{"compound": "hydroxylated α-Al₂O₃(0001) surface with 15.3 bridging OH groups per nm²", "system": "band of the Mo-O stretch of O bonded to two Al and Mo (mixed with the skeletal bend at Al bonded to six O; one mode per cell) at the reacting site after the step O-H* + MoOCl4 → O-MoOCl3* + HCl, in-plane cell area of 1.4 nm²", "method": "PBEsol", "remark": "not checked against measurements; the product may have lower forms; less sure, as it couples to atoms that were held; rough, from few k-points", "I_IR per cell (in-plane, x + y) [km/mol]": 170}
{"compound": "Ru at the fcc Cu Σ13 (510)[001] symmetric tilt boundary", "system": "0.98 nm² per solute atom", "method": "RPBE", "remark": "only its sign in r2SCAN was checked against measurements", "solute-induced change in the work of separation per solute atom in the Rice-Wang model, solute staying where cleavage leaves it (negative = embrittling) [eV]": 0.74}
{"compound": "amorphous In-Zn-O with In:Zn = 5:1", "system": "In atom (bonded to 5 O; 2.74 Å from the defect) at an O vacancy (charge +2; the missing O was bonded to 3 In; nearest metals In at 2.0 Å, In at 2.3 Å, In at 2.7 Å, In at 3.2 Å and In at 3.3 Å)", "method": "HSE06 on r²SCAN geometries", "remark": "such values missed their lab check, which had only other elements; a learned potential made the glass", "quadrupole coupling constant C_Q of ¹¹⁵In [MHz]": 380}
{"compound": "reaction Ir(CH₂CHCH₂)₃* + O* → Ir(CH₂CHCH₂)₂(CH₂CHCH)* + OH* on the Ir(211) surface", "method": "RPBE//rev-vdW-DF2", "ΔE‡ from the separately adsorbed reactants [eV]": 2.28}
{"compound": "breakup of the free negative ion SiH(NH₂)₂⁻ into Si(NH₂)₂ and H⁻ fragments", "method": "ωB97M-V//ωB97X-D3(BJ)", "remark": "not checked against measurements", "reaction energy for dissociation at 0 K [eV]": 1.67}
{"compound": "protonolysis reaction WF₆(g) + N₂H₄(g) → W(NH₂NH)F₅(g) + HF(g)", "method": "ωB97M-V//ωB97X-D3(BJ)", "remark": "this method missed its lab check on activation energies", "298 K activation enthalpy for the singlet channel measured from the separated-reactant asymptote [kJ/mol]": 72.8}
{"compound": "uncovered (0001) face of ruthenium", "system": "band of the up-and-down vibration of H bonded to three Ru (one mode per cell) at the reacting site before the step NMe2* + H* → HNMe2 (earlier: HNMe2 dissociates at a bond to H), in-plane cell area of 1.0 nm²", "method": "r²SCAN+rVV10", "remark": "such values missed their lab check in r2SCAN+rVV10", "harmonic frequency [cm^-1]": 1129, "ν̃_harm with H replaced by ²H [cm^-1]": 800}
{"compound": "the reaction Rh(MeCp)* → Rh(cyclo[C(CH2)CHCHCHCH])* + H* on Rh(211)", "method": "RPBE//rev-vdW-DF2", "activation energy from the adsorbed reactant [eV]": 0.66}
{"compound": "the gas-phase reaction SiHMe(OEt)2 + H2O → SiMe(OH)(OEt)2 + H2", "method": "ωB97M(2)//PBE0-D3(BJ)", "ΔH_298K for the reaction [kJ/mol]": -107.3}
{"compound": "gas-phase reaction SiMe3(OMe) + HF → SiMe3F + MeOH", "method": "transition-state theory on CCSD(T)//PBE0-D3(BJ)", "remark": "not checked against measurements; the barrier from the reactants' complex may be much higher", "log10 of the pseudo-first-order rate constant in s⁻¹ at 100 Pa of co-reactant and 200 °C": -6.3, "log10 of the pseudo-first-order rate constant in s⁻¹ at 100 Pa of co-reactant and 300 °C": -4.8, "log10 of the pseudo-first-order rate constant in s⁻¹ at 100 Pa of co-reactant and 400 °C": -3.8}
{"compound": "electron-attachment-induced cleavage of vapor-phase WF₃(OH) into neutral WF₂(OH) and the atomic fluorine anion", "method": "ωB97M-V//ωB97X-D3(BJ)", "remark": "not checked against measurements; a ground state's spin is unsure", "E_th (thermochemical, 0 K) [eV]": 2.24}
{"compound": "surface reaction NH₃(ads) + Cl(ads) → NH₂(ads) + HCl(ads) on Co/Si-terminated CoSi₂(110)", "method": "rev-vdW-DF2", "nitrogen-hydrogen distance in the activated complex (bond being broken) [Å]": 2.05, "hydrogen-chlorine distance in the activated complex (bond being formed) [Å]": 1.32, "imaginary frequency of the transition state (magnitude, rigid slab) [cm^-1]": 86, "net adsorbate charge at the transition state from Bader analysis [e]": -0.68, "zero-point energy contribution to the forward activation barrier [eV]": -0.15}
{"compound": "AlN(0001) surface terminated by NH₂ on three quarters of the top Al and by NH₃ on the remaining quarter", "system": "reaction N-H* + Mo(NtBu)2(NMe2)2 → N-Mo(NtBu)(NHtBu)(NMe2)2* (Mo(NtBu)2(NMe2)2 = bis(tert-butylimido)bis(dimethylamido)molybdenum), A = 1.00 nm² per cell", "method": "rev-vdW-DF2//r²SCAN+rVV10", "remark": "r2SCAN+rVV10 missed its lab check on barriers; a lower path may exist; crowded by its periodic images; the polar slab has an unscreened field; the saddle may be that of another motion", "E_a from the adsorbed state [eV]": 2.05, "ΔE‡ relative to the separated reactants [eV]": 1.19}
{"compound": "W", "space_group": "Im3̄m, No. 229", "system": "neutral W vacancy (Va_W)", "method": "PBEsol on rescaled r²SCAN geometries", "remark": "not checked against measurements", "ΔE_f [eV]": 3.41, "measured": "W (Im-3m): vacancy formation energy 4 eV (positron annihilation)"}
{"compound": "pristine TiN(100)", "system": "reaction C2H5O* + H2O → EtOH + OH* at a full inhibitor layer of ethanol (bound by EtOH → C2H5O* + ½ H2; 6.7 per nm²), 1.78 nm² supercell, gas pressure 10 Pa", "method": "transition-state theory on optB88-vdW//r²SCAN+rVV10", "remark": "r2SCAN+rVV10 missed its lab check on layers' densities and losses; the reference surface relaxed to a lower form", "log10 of net reaction events per site per second at 150 °C, disregarding competing reactions": -0.9, "log10 of net reaction events per site per second at 250 °C, disregarding competing reactions": 0.4, "log10 of net reaction events per site per second at 350 °C, disregarding competing reactions": 1.2, "log10 of net reaction events per site per second at 450 °C, disregarding competing reactions": 1.8}
{"compound": "in-layer W_int in 2H-WS₂ (free-standing monolayer, ε_xx = ε_yy = +4%)", "method": "rev-vdW-DF2", "remark": "such values missed their lab check", "ε(0/+1) − E_v [eV]": -0.14, "E_c − ε(0/+1) [eV]": 1.14, "CTL (+1/0) w.r.t. vacuum [eV]": -5.88}
{"compound": "Li₂AgSn", "space_group": "F4̄3m, No. 216", "system": "(111) single crystal, transport along [101̄], fully diffuse surface scattering (p = 0)", "method": "r²SCAN + a Boltzmann size-effect model", "remark": "not checked against measurements; its bulk resistivity comes from a calculation that missed its lab check", "295 K resistivity of a 5 nm-thick film [μΩ·cm]": 21.6, "295 K resistivity of a 10 nm-thick film [μΩ·cm]": 15.3, "295 K resistivity of a 20 nm-thick film [μΩ·cm]": 12.0}
{"compound": "bond cleavage in MoNBr₃* yielding MoNBr₂* and Br* on the Mo/N-terminated (001) facet of β-phase Mo₂N", "method": "optB88-vdW//rev-vdW-DF2", "remark": "the same calculation in rev-vdW-DF2 missed its lab check; the barrier may be far too high, as the path may not begin at the reactant's lowest pose", "activation energy from the adsorbed reactant [eV]": 0.31}
{"compound": "bimolecular step Ti(N(CH₃)₂)2Cl₂(ad) + Al(CH₃)₂Cl(ad) → Ti(N(CH₃)₂)2Cl(ad) + Al(CH₃)₂Cl₂(ad) on the Al-terminated γ-TiAl(110) slab", "method": "optB88-vdW//rev-vdW-DF2", "remark": "the same calculation in rev-vdW-DF2 missed its lab check; close to its periodic image, so may depend on the cell's size; further bonds break past the saddle", "ΔE‡ from the separately adsorbed reactants [eV]": 0.86}
{"compound": "SiI₂OC(CH₃)(CHC(CH₃)(O)) on the Si-termination of NiSi₂(111)", "method": "rev-vdW-DF2", "total net Bader charge summed over the adsorbate atoms [e]": -1.46, "adsorbate-induced work function change, one adsorbate per 1.54 nm² [eV]": -0.01, "harmonic ν_max of the adsorbate [cm^-1]": 3071}
{"compound": "RuAl", "space_group": "Pm3̄m, No. 221", "system": "ledge along [11̄0] on the (110)-oriented surface, unreconstructed single-layer step, vicinal (5 5 1̄) surface, terrace width 14.9 Å, most stable edge termination in PBEsol at mid-range chemical potentials, lowest-coordinated atom 7-fold Al, excess of 0.5 Al atoms per period relative to bulk plus terraces, for the 13-fold coordinated Al atom (cutoff 3.09 Å)", "method": "PBEsol", "outward displacement from the bulk position normal to the vicinal surface [Å]": 0.02, "average bond length change relative to bulk [%]": -0.1}
{"compound": "bare NiO(100)", "system": "reaction Ni* + Ga(CH3)3(g) → [1 Ga in Ni's place, with 1 CH3 adsorbed]* + Ni(CH3)2(g) at a top Ni atom (originally bonded to 5 O), 1.38 nm² cell", "method": "rev-vdW-DF2//r²SCAN+rVV10", "remark": "not checked against measurements; another spin state is close in energy", "ΔE_rxn of the conversion [eV]": 0.30}
{"compound": "A-La₂O₃", "system": "Al-on-La substitution (Al_La), charge -1, spin 1/2, about Cs symmetry, nucleus: La with 7 O at 2.34 to 2.88 Å, 3.74 Å from the atom with the most spin", "method": "HSE06", "remark": "hardly checked against measurements for such a metal; the cell is far too small for this state; the orbital term is left out, and may be large; the isotropic part lacks core polarization", "eigenvalue of the ¹³⁹La hyperfine interaction tensor with the smallest absolute value [MHz]": 24.2, "¹³⁹La A-tensor principal component (intermediate in magnitude) [MHz]": 28.1, "principal ¹³⁹La hyperfine coupling of largest magnitude [MHz]": 42.0}
{"compound": "bare rutile TiO2(110)", "system": "ordered monolayer of the thiol C12H26S (R-SH → RS* + H*, R = dodecyl, H* on a surface anion), packing density 2.61 molecules/nm², 1 per supercell", "method": "r²SCAN+rVV10 on rev-vdW-DF2 geometries", "remark": "this kind of calculation missed its lab check; sensitive to the slab's thickness; such changes were mostly too negative", "ΔΦ (vacuum level shift, no band bending) [eV]": -0.70}
{"compound": "methylated a-SiO₂ slab modeling SiOCH, bearing 2.8 Si-CH₃ groups and 1.4 OH groups per nm²", "system": "bis(2,4-dimethylpentadienyl)ruthenium adsorbed on a full inhibitor layer of bis(dimethylamino)dimethylsilane (bound by SiMe2(NMe2)2 + H* → SiC4H12N* + C2H7N; 0.7 per nm²), A = 1.45 nm² per cell", "method": "HSE06-D3(BJ)//r²SCAN+rVV10", "remark": "not checked against measurements; one patch of a glass that a learned potential made; the slab may have a lower form", "non-dissociative adsorption energy (negative if bound) [eV]": -0.81}
{"compound": "monoclinic Ga₂O₃", "system": "Ni interstitial defect (Niᵢ), lowest-energy state along the hop path", "method": "HSE06", "remark": "a rival form or path lies close; not checked against measurements", "relaxation volume for q = +1, E_F at the VBM [Å^3]": 10.8, "relaxation volume ΔV_rel of the +1 charge state, Fermi energy at the conduction band edge [Å^3]": 18.2}
{"compound": "intermediate state in Ge-O bond cleavage by H₃PO₄(aq) in SiGe modeled as the cluster GeH₂(SiH₃)-OH", "system": "3 further explicit waters, etchant at 1 mol/L, associative path; at this point: adduct", "method": "B3LYP-D4/C-PCM", "interatomic distance r(Ge-O) for the bond to the departing group [Å]": 2.483}
{"compound": "amorphous indium gallium zinc oxide with an atomic ratio of In:Ga:Zn = 2:2:1", "system": "O atom (bonded to 1 In and 3 Ga at 1.86 to 2.61 Å), defect-free, melt-quenched sample 6", "method": "LAK on r²SCAN geometries", "remark": "such values missed their lab check; a learned potential made the glass", "C_Q(¹⁷O) [MHz]": 4.23}
{"compound": "glassy InGaZnO₄", "system": "H atom (of a hydroxyl; nearest O at 1.009 and 1.59 Å; its O has Ga at 1.95 Å (which has 5 O), Zn at 2.03 Å (5 O), In at 2.26 Å (5 O)) at an O vacancy holding two H (charge +2; as one H on metal and a hydroxyl; the missing O was bonded to 2 In, 1 Ga and 1 Zn; nearest metals Ga at 2.0 Å, In at 2.2 Å, Zn at 2.5 Å, In at 2.5 Å and Zn at 3.2 Å)", "method": "LAK on r²SCAN geometries", "remark": "such values missed their lab check, which had only other elements; a learned potential made the glass", "C_Q(²H) [MHz]": 0.169, "asymmetry parameter of the nuclear quadrupole interaction": 0.03}
{"compound": "C diffusion along the coincidence interface of Rh(111) with Si-terminated 3C-SiC(111)", "system": "surface cell ratio 4:3, misorientation 30°, ε1 = 0.7% and ε2 = 0.7% in SiC", "method": "PBEsol", "remark": "the same calculation in r2SCAN missed its lab check; an idealized interface", "C_i migration barrier, [1̄01] direction [eV]": 1.59, "C_i migration barrier, [12̄1] direction [eV]": 1.59}
{"compound": "the aqueous cleavage of the Si-N bond of SiF3-NHSiH3 (a cluster model of silicon nitride) by HF with H3PO4", "system": "3 further explicit waters, etchant at 1 mol/L, its parts already together, an alternative to the lowest path found, associative path", "method": "ωB97M-V/C-PCM//B3LYP-D4", "remark": "this method missed its lab check; rough, as a constrained structure stands in for a saddle; the vibrations don't confirm a saddle; ωB97M-V's Si-N barriers are far below those from measured etch rates", "largest free energy barrier at 25 °C measured from the reactants or any preceding minimum [kJ/mol]": 56.7}
{"compound": "B1 MgO", "system": "Ni-on-Mg substitution (Ni_Mg), neutral defect with 2 unpaired electrons", "method": "PBEsol (partly with r²SCAN force constants) + T-matrix and Boltzmann transport", "remark": "the same calculation in r2SCAN missed its lab check; leaves out scattering by the defect's spin or reorientation", "phonon thermal conductivity at 300 K and a defect density of 1 × 10¹⁷ cm⁻³ [W/(m K)]": 54.2, "lattice component of the thermal conductivity at 300 K with 1 × 10¹⁸ defects per cm³ [W/(m K)]": 54.1, "κ_ph (T = 300 K, n_def = 1 × 10¹⁹ cm⁻³) [W/(m K)]": 52.9, "300 K lattice thermal conductivity at a defect density of 1E20 cm-3 [W/(m K)]": 45.7, "κ_L at 300 K with 1 × 10²¹ defects/cm³ [W/(m K)]": 27.8}